DFT results

a (151)-oriented AlCuPt$_{3}$ surface in Cmcm was studied in r2SCAN, where its work function φ equals 5.2 eV.
The (101) surface of Th2In in I4/mcm was studied in r2SCAN+rVV10, where its work function φ equals 3.3 eV.